Relaxed structures from a DFT study of a Si dangling bond (backed by three C) near the interface of nitrided SiO2 on the polar faces of 4H-SiC

They can include metastable forms and reference structures, such as a clean host or a free molecule. Learned potentials proposed many of the starting structures, and made any amorphous part.

A reaction's end (C83FH4N13O63Si122), relaxed in r2SCAN:
286
Lattice="11.0972 0 0 -0.4268 11.089 0 -0.4669 -0.38 26.8402" pbc="T T T"
C 7.981 0.698 0.545
C 2.022 2.058 0.713
C 3.282 7.288 0.699
C 0.203 7.947 0.689
C 10.123 2.938 0.796
C 6.337 6.515 0.756
N 5 1.376 0.924
C 1.209 5.058 0.863
N 8.37 8.785 0.889
N 5.4 9.565 0.868
N 2.445 10.249 0.942
N 10.539 10.97 0.898
N 7.089 3.607 0.971
N 4.188 4.284 0.973
N 9.245 5.824 1.007
Si 9.724 1.133 1.31
Si 5.023 7.852 1.284
Si 1.989 8.55 1.336
Si 10.041 9.288 1.298
Si 7.098 10.005 1.258
Si 1.572 0.323 1.362
Si 6.676 1.901 1.352
Si 3.753 2.587 1.364
Si 0.758 3.331 1.425
Si 8.771 4.135 1.432
Si 5.837 4.776 1.437
Si 2.939 5.514 1.428
Si 8.044 7.075 1.408
Si 4.134 10.757 1.364
Si -0.164 6.249 1.469
C 9.678 1.133 3.214
C 6.705 1.856 3.243
C 4.989 7.772 3.2
C 1.987 8.497 3.232
C 10.121 9.239 3.212
C 7.123 10.028 3.187
C 1.573 0.378 3.251
C 3.708 2.591 3.26
C 0.74 3.333 3.292
C 8.826 4.087 3.299
C 5.851 4.828 3.302
C 2.877 5.563 3.295
C -0.124 6.287 3.318
C 7.975 7.057 3.281
C 4.137 10.733 3.251
Si 8.832 10.486 3.848
Si 6.271 0.14 3.88
Si 3.282 0.869 3.894
Si 0.294 1.604 3.886
Si 8.402 2.352 3.891
Si 5.422 3.089 3.9
Si 2.449 3.829 3.913
Si 10.542 4.561 3.923
Si 7.551 5.328 3.923
Si 4.578 6.063 3.907
Si 1.586 6.786 3.91
Si 9.685 7.538 3.908
Si 6.694 8.297 3.863
Si 3.705 9.006 3.867
Si 0.716 9.738 3.876
C 6.271 0.138 5.782
C 3.286 0.873 5.788
C 0.295 1.607 5.777
C 8.407 2.351 5.784
C 5.428 3.094 5.79
C 2.443 3.835 5.796
C 10.544 4.569 5.801
C 7.552 5.325 5.803
C 4.575 6.064 5.794
C 1.583 6.791 5.799
C 9.682 7.537 5.794
C 6.689 8.283 5.772
C 3.706 9.004 5.775
C 0.721 9.736 5.774
C 8.83 10.479 5.754
Si 1.576 0.371 6.399
Si 9.684 1.109 6.394
Si 6.703 1.859 6.417
Si 3.723 2.601 6.411
Si 0.732 3.335 6.406
Si 8.828 4.085 6.407
Si 5.847 4.826 6.423
Si 2.871 5.564 6.417
Si -0.133 6.305 6.411
Si 7.972 7.051 6.42
Si 4.99 7.785 6.421
Si 2.003 8.513 6.423
Si 10.111 9.258 6.413
Si 7.123 9.998 6.408
Si 4.137 10.729 6.414
C 1.579 0.367 8.279
C 9.683 1.103 8.273
C 6.703 1.863 8.308
C 3.729 2.607 8.29
C 0.733 3.338 8.284
C 8.822 4.092 8.278
C 5.843 4.826 8.311
C 2.873 5.565 8.296
C -0.138 6.312 8.286
C 7.974 7.049 8.314
C 4.988 7.78 8.315
C 2.001 8.514 8.322
C 10.112 9.261 8.308
C 7.122 9.995 8.304
C 4.136 10.728 8.313
Si -0.121 -0.105 8.935
Si 7.98 0.626 8.941
Si 4.992 1.37 8.939
Si 2.031 2.081 8.887
Si 10.09 2.838 8.86
Si 7.124 3.596 8.933
Si 1.158 5.098 8.889
Si 9.262 5.812 8.934
Si 8.405 8.774 8.948
Si 4.141 4.331 8.952
Si 6.267 6.551 8.956
Si 3.284 7.283 8.962
Si 0.286 8.024 8.954
Si 5.417 9.497 8.955
Si 2.425 10.238 8.955
C 2.042 2.072 10.748
C 10.084 2.835 10.704
C 1.158 5.11 10.748
C -0.113 -0.096 10.842
C 7.98 0.627 10.845
C 4.987 1.373 10.835
C 7.13 3.603 10.825
C 9.265 5.811 10.834
C 8.409 8.782 10.844
C 4.143 4.335 10.863
C 6.27 6.553 10.856
C 3.274 7.277 10.87
C 0.274 8.023 10.864
C 5.41 9.488 10.858
C 2.419 10.234 10.868
Si 0.727 3.337 11.148
Si 9.705 1.147 11.434
Si 6.696 1.88 11.434
Si 8.863 4.068 11.416
Si 1.585 0.4 11.504
Si 3.699 2.607 11.466
Si 5.863 4.829 11.496
Si 2.835 5.547 11.491
Si -0.127 6.28 11.491
Si 7.984 7.057 11.467
Si 4.98 7.76 11.516
Si 1.977 8.501 11.493
Si 10.111 9.284 11.486
Si 7.115 9.985 11.493
Si 4.136 10.733 11.463
C 0.731 3.329 12.872
C 9.721 1.174 13.33
C 6.683 1.902 13.308
C 8.904 4.05 13.302
C 7.997 7.074 13.331
C 3.683 2.62 13.382
C 5.905 4.839 13.418
C 2.809 5.508 13.419
C -0.129 6.258 13.449
C 4.935 7.735 13.437
C 1.952 8.501 13.381
C 10.103 9.318 13.401
C 7.099 9.977 13.397
C 4.136 10.73 13.357
C 1.588 0.423 13.5
Si 6.265 0.185 13.908
Si 0.352 1.844 13.899
Si 8.415 2.383 13.895
Si 2.201 3.747 13.891
Si -0.387 4.384 13.886
Si 3.665 9.001 13.927
Si 3.329 0.899 14.012
Si 5.417 3.14 13.995
Si 7.689 5.329 13.952
Si 9.67 7.581 13.964
Si 8.795 10.561 13.953
Si 4.528 5.96 14.077
Si 1.567 6.743 14.089
Si 0.701 9.756 14.079
Si 6.629 8.186 14.156
C 0.718 3.302 15.193
F 6.504 6.938 15.351
O 8.395 2.263 15.546
O 8.219 5.237 15.518
O 3.648 0.965 15.643
O 3.47 9.006 15.56
O 8.591 10.809 15.597
N 6.328 0.444 15.699
O 4.375 5.589 15.701
N 9.521 7.735 15.688
N 5.382 3.101 15.764
O 6.337 9.061 15.798
N 0.712 9.452 15.834
N 1.661 6.837 15.873
H 6.015 10.038 15.92
Si 7.976 0.84 16.192
Si 5.049 1.488 16.308
H 0.695 3.281 16.281
Si 2.121 8.486 16.301
Si 9.086 6.234 16.431
H 6.006 8.484 16.502
Si 4.968 4.484 16.735
Si -0.629 8.758 16.714
O 10.476 5.426 16.764
Si 0.691 6.283 17.212
O 6.098 5.192 17.677
O 8.285 6.671 17.737
O 0.071 7.704 17.75
O 7.934 0.932 17.772
O 2.597 8.493 17.828
O 9.706 9.645 17.844
O 4.909 1.505 17.927
O 3.91 3.912 17.859
Si 6.912 6.325 18.484
O 1.244 5.693 18.642
O 6.048 7.716 18.599
O 0.352 0.565 18.774
Si 4.004 2.578 18.781
O 2.525 1.98 19.006
Si 10.026 10.444 19.209
Si 7.654 0.422 19.273
O 6.082 10.346 19.279
Si 2.515 8.859 19.385
O 2.162 10.431 19.489
Si 1.744 0.719 19.594
Si 5.604 8.837 19.702
O 9.047 -0.172 19.789
O 7.437 5.817 19.921
Si 0.715 6.392 20.046
O 4.02 8.731 19.956
O 7.408 1.753 20.148
O 10.167 6.223 20.114
O 1.478 7.848 20.125
O 4.649 2.813 20.233
O -0.381 9.779 20.556
Si 8.816 5.536 20.739
O 8.932 3.907 20.862
O 6.3 8.44 21.095
O 1.356 0.869 21.173
Si 7.931 2.722 21.352
O 1.202 5.655 21.407
Si 5.142 2.621 21.757
Si 0.192 10.652 21.828
O 6.562 3.39 21.929
O 7.579 10.447 22.14
O 5.449 1.074 22.15
O 8.57 6.157 22.201
O 8.675 1.842 22.495
Si 6.613 9.206 22.473
O 10.511 0 22.783
O 3.993 3.119 22.762
O 1.262 9.897 22.786
Si 8.964 0.326 23
Si 1.297 5.78 23.01
O 5.291 9.79 23.19
O 2.348 6.924 23.45
O 7.34 8.176 23.438
Si 5.277 0.219 23.514
Si 7.73 6.621 23.481
O 1.838 4.371 23.559
O 6.394 5.72 23.657
O -0.099 6.12 23.737
O 3.716 0.219 23.845
Si 3.192 3.661 24.047
Si 2.031 10.356 24.146
O 8.613 -0.001 24.563
O 4.59 7.324 24.699
O 6.135 0.83 24.767
O 4.207 4.683 24.784
Si 5.301 5.869 24.829
O 8.634 6.541 24.797
Si 2.992 7.528 24.795
O 2.571 9.064 24.928
O 1.503 0.135 25.11
O 2.653 2.53 25.072
Si 10.119 6.047 25.096
O -0.057 2.161 25.204
O 8.262 2.352 25.342
Si 7.593 0.849 25.511
O 9.962 4.465 25.456
Si 1.421 1.652 25.678
Si 9.725 2.905 25.817
O 2.523 6.705 26.12
O -0.295 7.141 26.119
O 6.137 5.869 26.206
H 0.786 4.685 26.613

A reaction's end (C83FH4N13O63Si122), relaxed in r2SCAN:
286
Lattice="11.0972 0 0 -0.4268 11.089 0 -0.4669 -0.38 26.8402" pbc="T T T"
C 7.98 0.698 0.546
C 2.021 2.058 0.712
C 3.281 7.289 0.699
C 0.202 7.947 0.688
C 10.121 2.938 0.795
C 6.337 6.516 0.756
N 4.999 1.377 0.924
C 1.208 5.058 0.863
N 8.369 8.785 0.889
N 5.399 9.565 0.868
N 2.444 10.249 0.941
N 10.538 10.97 0.898
N 7.088 3.607 0.97
N 4.187 4.284 0.972
N 9.244 5.825 1.007
Si 9.723 1.134 1.31
Si 5.022 7.853 1.284
Si 1.988 8.551 1.335
Si 10.04 9.288 1.298
Si 7.097 10.006 1.258
Si 1.571 0.324 1.362
Si 6.675 1.902 1.352
Si 3.752 2.588 1.363
Si 0.757 3.331 1.424
Si 8.77 4.136 1.432
Si 5.836 4.777 1.436
Si 2.938 5.514 1.428
Si 8.043 7.076 1.408
Si 4.133 10.758 1.364
Si -0.165 6.25 1.468
C 9.677 1.134 3.214
C 6.704 1.857 3.243
C 4.988 7.774 3.2
C 1.986 8.498 3.231
C 10.12 9.24 3.211
C 7.123 10.029 3.187
C 1.572 0.379 3.251
C 3.707 2.592 3.259
C 0.74 3.334 3.291
C 8.825 4.089 3.299
C 5.85 4.829 3.302
C 2.876 5.565 3.294
C -0.125 6.288 3.318
C 7.974 7.058 3.281
C 4.136 10.734 3.251
Si 8.831 10.487 3.848
Si 6.271 0.141 3.88
Si 3.281 0.87 3.893
Si 0.294 1.605 3.885
Si 8.401 2.354 3.89
Si 5.421 3.091 3.9
Si 2.448 3.83 3.913
Si 10.541 4.562 3.923
Si 7.551 5.329 3.923
Si 4.577 6.064 3.906
Si 1.585 6.787 3.91
Si 9.684 7.539 3.908
Si 6.693 8.298 3.863
Si 3.705 9.007 3.866
Si 0.716 9.739 3.876
C 6.271 0.139 5.782
C 3.285 0.875 5.787
C 0.294 1.608 5.777
C 8.407 2.353 5.784
C 5.428 3.096 5.789
C 2.443 3.836 5.795
C 10.543 4.571 5.801
C 7.552 5.327 5.803
C 4.575 6.066 5.793
C 1.582 6.793 5.799
C 9.682 7.539 5.794
C 6.689 8.285 5.771
C 3.706 9.006 5.775
C 0.721 9.738 5.774
C 8.83 10.481 5.754
Si 1.576 0.372 6.398
Si 9.684 1.111 6.393
Si 6.702 1.861 6.417
Si 3.723 2.603 6.411
Si 0.731 3.337 6.406
Si 8.828 4.087 6.407
Si 5.846 4.828 6.423
Si 2.871 5.566 6.416
Si -0.133 6.307 6.41
Si 7.972 7.053 6.42
Si 4.989 7.786 6.421
Si 2.002 8.515 6.423
Si 10.111 9.26 6.412
Si 7.123 10 6.408
Si 4.136 10.731 6.413
C 1.579 0.369 8.279
C 9.683 1.105 8.273
C 6.702 1.865 8.307
C 3.729 2.609 8.29
C 0.733 3.34 8.284
C 8.822 4.094 8.279
C 5.843 4.828 8.311
C 2.874 5.567 8.295
C -0.138 6.314 8.286
C 7.974 7.05 8.314
C 4.989 7.782 8.314
C 2.001 8.516 8.322
C 10.112 9.263 8.308
C 7.122 9.997 8.303
C 4.135 10.732 8.311
Si -0.121 -0.103 8.935
Si 7.98 0.629 8.94
Si 4.992 1.372 8.94
Si 2.031 2.083 8.887
Si 10.09 2.84 8.86
Si 7.124 3.598 8.935
Si 1.158 5.1 8.888
Si 9.262 5.813 8.933
Si 8.405 8.776 8.948
Si 4.14 4.333 8.951
Si 6.268 6.552 8.956
Si 3.284 7.285 8.96
Si 0.287 8.027 8.953
Si 5.416 9.501 8.951
Si 2.426 10.24 8.955
C 2.042 2.074 10.748
C 10.085 2.837 10.706
C 1.16 5.112 10.747
C -0.113 -0.094 10.843
C 7.981 0.631 10.842
C 4.988 1.375 10.835
C 7.13 3.605 10.826
C 9.266 5.813 10.834
C 8.409 8.784 10.845
C 4.143 4.337 10.861
C 6.27 6.555 10.857
C 3.275 7.281 10.866
C 0.275 8.025 10.865
C 5.409 9.495 10.852
C 2.42 10.237 10.869
Si 0.729 3.34 11.148
Si 9.705 1.149 11.432
Si 6.696 1.881 11.442
Si 8.862 4.069 11.416
Si 1.586 0.402 11.504
Si 3.7 2.61 11.468
Si 5.861 4.829 11.498
Si 2.838 5.551 11.491
Si -0.124 6.281 11.488
Si 7.985 7.057 11.464
Si 4.979 7.769 11.508
Si 1.98 8.505 11.494
Si 10.112 9.286 11.484
Si 7.111 9.991 11.487
Si 4.137 10.738 11.467
C 0.735 3.332 12.872
C 9.723 1.178 13.335
C 6.683 1.893 13.312
C 8.906 4.05 13.304
C 8.008 7.062 13.335
C 3.683 2.622 13.381
C 5.903 4.836 13.419
C 2.815 5.514 13.414
C -0.124 6.258 13.446
C 4.938 7.749 13.423
C 1.958 8.502 13.383
C 10.105 9.321 13.406
C 7.096 9.974 13.382
C 4.133 10.733 13.36
C 1.587 0.426 13.498
Si 0.358 1.849 13.9
Si 8.409 2.384 13.893
Si 2.208 3.754 13.89
Si -0.383 4.385 13.885
Si 7.685 5.319 13.95
Si 3.674 9.007 13.928
Si 8.79 10.57 13.925
Si 6.257 0.168 13.951
Si 3.327 0.902 14.015
Si 5.417 3.135 14.002
Si 9.685 7.578 13.962
Si 4.538 5.969 14.093
Si 1.573 6.743 14.086
Si 6.657 8.158 14.119
Si 0.711 9.758 14.08
C 0.722 3.308 15.192
F 6.34 6.878 15.3
O 8.414 2.272 15.546
O 8.201 5.264 15.52
O 3.622 0.972 15.647
O 3.498 8.986 15.56
O 8.518 10.797 15.599
N 6.305 0.479 15.698
O 4.307 5.559 15.701
N 9.549 7.733 15.689
N 5.362 3.105 15.771
O 6.8 8.961 15.784
N 0.736 9.45 15.837
N 1.656 6.834 15.872
H 7.553 9.61 15.896
Si 7.905 0.883 16.195
Si 5.035 1.481 16.307
H 0.7 3.286 16.281
Si 2.148 8.476 16.297
Si 9.093 6.236 16.432
H 6.694 8.385 16.556
Si 4.936 4.481 16.737
Si -0.593 8.748 16.715
O 10.47 5.423 16.782
Si 0.698 6.276 17.217
O 6.075 5.199 17.67
O 8.253 6.706 17.706
O 7.931 0.953 17.777
O 0.078 7.695 17.764
O 2.601 8.474 17.83
O 9.707 9.639 17.823
O 4.896 1.508 17.93
O 3.892 3.914 17.875
Si 6.9 6.318 18.48
O 1.25 5.683 18.644
O 6.066 7.724 18.6
O 0.351 0.555 18.766
Si 3.997 2.576 18.788
O 2.518 1.978 19.019
Si 10.023 10.436 19.198
Si 7.649 0.429 19.273
O 6.078 10.354 19.283
Si 2.519 8.851 19.383
O 2.158 10.422 19.482
Si 1.74 0.71 19.592
Si 5.605 8.843 19.697
O 9.041 -0.185 19.771
O 7.451 5.795 19.899
Si 0.721 6.385 20.047
O 4.023 8.728 19.956
O 10.172 6.218 20.11
O 1.485 7.84 20.128
O 7.416 1.753 20.158
O 4.648 2.813 20.238
O -0.389 9.768 20.547
Si 8.822 5.53 20.736
O 8.941 3.903 20.875
O 6.301 8.441 21.091
O 1.347 0.856 21.17
Si 7.935 2.722 21.363
O 1.203 5.646 21.409
Si 5.144 2.622 21.76
Si 0.185 10.637 21.823
O 6.564 3.391 21.933
O 7.573 10.452 22.137
O 5.452 1.076 22.153
O 8.562 6.164 22.191
O 8.68 1.841 22.506
Si 6.61 9.207 22.469
O 10.505 -0.015 22.78
O 3.995 3.12 22.766
O 1.257 9.888 22.783
Si 8.962 0.322 23.003
Si 1.298 5.776 23.012
O 5.287 9.788 23.187
O 7.339 8.18 23.435
Si 5.274 0.217 23.514
Si 7.727 6.624 23.476
O 2.348 6.921 23.45
O 1.838 4.369 23.565
O 6.392 5.724 23.655
O -0.1 6.117 23.736
O 3.711 0.216 23.838
Si 3.193 3.66 24.051
Si 2.027 10.354 24.142
O 8.611 -0.007 24.565
O 4.588 7.325 24.701
O 6.131 0.824 24.77
O 4.208 4.684 24.787
Si 5.301 5.871 24.83
O 8.634 6.542 24.79
Si 2.99 7.528 24.795
O 2.568 9.063 24.927
O 1.499 0.134 25.105
O 2.655 2.527 25.074
Si 10.116 6.046 25.094
O -0.057 2.162 25.204
O 8.26 2.348 25.343
Si 7.591 0.846 25.512
O 9.957 4.463 25.455
Si 1.42 1.651 25.677
Si 9.723 2.903 25.817
O 2.521 6.705 26.12
O -0.298 7.141 26.118
O 6.138 5.872 26.205
H 0.785 4.685 26.612

A reaction's end (C83FH4N13O63Si122), relaxed in r2SCAN:
286
Lattice="11.0972 0 0 -0.4268 11.089 0 -0.4669 -0.38 26.8402" pbc="T T T"
C 7.979 0.683 0.536
C 2.022 2.04 0.702
C 6.335 6.497 0.747
C 3.28 7.272 0.686
C 0.203 7.928 0.675
C 10.124 2.92 0.786
N 4.997 1.358 0.914
C 1.209 5.039 0.855
N 8.366 8.767 0.878
N 5.397 9.548 0.857
N 2.441 10.23 0.932
N 10.536 10.952 0.887
N 7.087 3.588 0.96
N 4.185 4.265 0.963
N 9.242 5.805 0.997
Si 7.096 9.989 1.244
Si 1.569 0.306 1.349
Si 9.721 1.116 1.298
Si 6.673 1.883 1.34
Si 5.02 7.835 1.271
Si 1.986 8.532 1.323
Si 10.038 9.269 1.283
Si 3.75 2.569 1.352
Si 0.757 3.312 1.415
Si 8.769 4.116 1.419
Si 5.834 4.758 1.425
Si 2.937 5.497 1.416
Si 8.041 7.057 1.395
Si 4.13 10.739 1.351
Si -0.166 6.23 1.455
C 1.567 0.36 3.239
C 9.673 1.115 3.203
C 6.699 1.838 3.232
C 3.703 2.573 3.249
C 4.984 7.754 3.188
C 1.982 8.479 3.22
C 10.115 9.22 3.199
C 7.118 10.01 3.175
C 4.131 10.714 3.239
C 0.736 3.315 3.282
C 8.821 4.069 3.287
C 5.846 4.809 3.292
C 2.872 5.545 3.284
C -0.129 6.268 3.307
C 7.971 7.038 3.269
Si 6.689 8.279 3.849
Si 8.827 10.468 3.834
Si 6.266 0.121 3.867
Si 3.276 0.851 3.881
Si 0.289 1.586 3.874
Si 8.396 2.334 3.878
Si 5.416 3.071 3.888
Si 2.443 3.81 3.902
Si 10.536 4.542 3.911
Si 7.546 5.309 3.91
Si 4.573 6.044 3.894
Si 1.58 6.768 3.897
Si 9.68 7.52 3.895
Si 3.699 8.987 3.853
Si 0.71 9.72 3.862
C 8.822 10.461 5.743
C 6.262 0.119 5.77
C 3.276 0.855 5.776
C 0.286 1.588 5.767
C 8.399 2.332 5.773
C 5.419 3.075 5.779
C 2.434 3.815 5.786
C 10.535 4.55 5.791
C 7.544 5.306 5.792
C 4.567 6.044 5.782
C 1.574 6.772 5.787
C 9.675 7.519 5.782
C 6.682 8.264 5.759
C 3.698 8.985 5.762
C 0.713 9.718 5.761
Si 1.567 0.352 6.386
Si 9.675 1.091 6.382
Si 6.693 1.841 6.404
Si 3.713 2.582 6.399
Si 0.721 3.316 6.396
Si 8.819 4.065 6.396
Si 5.838 4.805 6.409
Si 2.862 5.544 6.402
Si -0.142 6.285 6.398
Si 7.965 7.032 6.406
Si 4.981 7.766 6.404
Si 1.993 8.495 6.408
Si 10.103 9.24 6.399
Si 7.115 9.98 6.394
Si 4.127 10.711 6.399
C 1.567 0.348 8.268
C 9.672 1.086 8.264
C 6.69 1.844 8.297
C 3.716 2.586 8.28
C 0.719 3.319 8.278
C 8.811 4.071 8.271
C 5.832 4.804 8.3
C 2.861 5.544 8.282
C -0.15 6.29 8.276
C 7.965 7.028 8.301
C 4.976 7.761 8.298
C 1.988 8.495 8.307
C 10.101 9.244 8.295
C 7.111 9.977 8.29
C 4.123 10.711 8.298
Si -0.134 -0.122 8.925
Si 7.969 0.611 8.926
Si 4.981 1.35 8.927
Si 2.017 2.062 8.877
Si 10.077 2.82 8.857
Si 7.114 3.575 8.927
Si 4.128 4.311 8.937
Si 1.147 5.078 8.88
Si 9.25 5.788 8.923
Si 6.256 6.53 8.932
Si 3.269 7.262 8.941
Si 0.272 8.005 8.938
Si 8.394 8.755 8.931
Si 5.403 9.479 8.933
Si 2.412 10.219 8.94
C 2.026 2.053 10.74
C 10.067 2.818 10.708
C 1.146 5.09 10.742
C -0.129 -0.113 10.833
C 7.967 0.614 10.83
C 4.974 1.352 10.825
C 7.118 3.58 10.825
C 4.129 4.314 10.848
C 9.251 5.785 10.828
C 6.256 6.53 10.829
C 3.256 7.255 10.847
C 0.254 8.001 10.846
C 8.393 8.763 10.828
C 5.393 9.47 10.835
C 2.403 10.214 10.853
Si 0.713 3.318 11.146
Si 9.689 1.127 11.434
Si 6.68 1.856 11.437
Si 8.847 4.046 11.431
Si 7.97 7.031 11.437
Si 4.119 10.713 11.449
Si 1.57 0.379 11.493
Si 3.685 2.587 11.453
Si 5.847 4.81 11.473
Si 2.824 5.526 11.482
Si -0.14 6.26 11.481
Si 4.962 7.736 11.475
Si 1.958 8.479 11.47
Si 10.096 9.265 11.471
Si 7.097 9.979 11.455
C 0.714 3.312 12.871
C 9.702 1.153 13.338
C 6.662 1.869 13.317
C 8.882 4.031 13.347
C 7.973 7.046 13.306
C 1.932 8.472 13.35
C 4.112 10.702 13.343
C 3.669 2.6 13.366
C 5.887 4.824 13.391
C 2.804 5.491 13.423
C -0.148 6.237 13.436
C 4.938 7.712 13.389
C 10.086 9.298 13.383
C 7.08 9.98 13.354
C 1.572 0.403 13.488
Si 6.231 0.144 13.928
Si 0.339 1.824 13.897
Si 8.388 2.346 13.927
Si 2.191 3.725 13.886
Si -0.394 4.368 13.897
Si 7.651 5.316 13.931
Si 3.646 8.966 13.893
Si 8.778 10.534 13.949
Si 3.312 0.879 14.001
Si 5.4 3.126 13.979
Si 9.657 7.567 13.959
Si 6.658 8.225 13.975
Si 4.53 5.957 14.051
Si 1.547 6.723 14.08
Si 0.691 9.731 14.066
C 0.717 3.282 15.192
O 7.991 5.393 15.537
O 3.437 8.941 15.509
O 3.626 0.971 15.63
O 8.356 2.186 15.576
O 6.685 8.06 15.591
O 8.531 10.734 15.588
N 6.27 0.4 15.709
N 5.363 3.118 15.744
O 4.522 5.678 15.695
N 9.528 7.74 15.67
N 0.707 9.43 15.816
N 1.63 6.801 15.86
Si 7.924 0.753 16.216
H 6.031 8.457 16.195
Si 5.022 1.511 16.295
H 0.701 3.259 16.281
Si 2.107 8.449 16.291
Si 9.007 6.284 16.428
H 5.454 10.303 16.599
Si 5.01 4.514 16.735
O 10.391 5.419 16.691
Si 10.459 8.756 16.705
Si 0.621 6.252 17.18
F 5.265 9.545 17.21
O 6.141 5.171 17.699
O 0.033 7.678 17.733
O 7.868 0.813 17.794
O 3.927 3.941 17.843
O 8.302 6.691 17.79
O 2.565 8.478 17.814
O 9.726 9.666 17.835
O 4.908 1.531 17.912
Si 6.94 6.295 18.544
O 1.185 5.656 18.604
O 0.405 0.569 18.753
Si 4.027 2.612 18.782
O 6.078 7.638 18.759
O 2.558 2.002 19.034
Si 10.069 10.46 19.199
Si 7.681 0.403 19.346
Si 2.529 8.851 19.37
O 6.143 10.333 19.533
O 2.192 10.43 19.484
Si 1.783 0.722 19.597
O 9.124 -0.111 19.811
Si 5.612 8.803 19.781
O 7.483 5.692 19.934
Si 0.721 6.375 20.026
O 4.016 8.715 19.962
O 10.179 6.213 20.136
O 1.486 7.827 20.094
O 7.461 1.785 20.15
O 4.699 2.845 20.223
O -0.342 9.771 20.536
Si 8.851 5.511 20.781
O 9.008 3.893 20.977
O 1.371 0.863 21.173
O 6.229 8.357 21.21
Si 7.97 2.712 21.391
O 1.231 5.637 21.383
Si 5.173 2.625 21.753
Si 0.213 10.636 21.819
O 6.595 3.379 21.957
O 5.462 1.073 22.143
O 7.604 10.383 22.146
O 8.573 6.206 22.206
O 8.683 1.791 22.52
Si 6.606 9.177 22.531
O 4.009 3.114 22.75
O 10.528 -0.042 22.785
O 1.289 9.885 22.773
Si 8.979 0.274 23.004
Si 1.309 5.766 22.987
O 5.308 9.807 23.25
O 2.351 6.914 23.439
Si 5.284 0.238 23.519
O 1.848 4.359 23.543
Si 7.731 6.62 23.5
O 7.334 8.174 23.528
O 6.402 5.704 23.653
O -0.091 6.1 23.715
O 3.72 0.231 23.841
Si 3.199 3.647 24.033
Si 2.05 10.348 24.135
O 8.609 -0.03 24.569
O 4.594 7.306 24.694
O 6.135 0.864 24.77
O 4.21 4.667 24.78
Si 5.304 5.851 24.82
O 8.643 6.498 24.808
Si 2.998 7.517 24.782
O 2.594 9.057 24.917
O 1.513 0.114 25.104
O 2.654 2.518 25.06
Si 10.136 6.024 25.08
O -0.053 2.132 25.194
O 8.273 2.341 25.334
O 9.992 4.442 25.449
Si 7.596 0.843 25.502
Si 1.427 1.633 25.665
Si 9.736 2.885 25.806
O 2.522 6.695 26.108
O -0.283 7.122 26.105
O 6.139 5.849 26.198
H 0.788 4.664 26.605
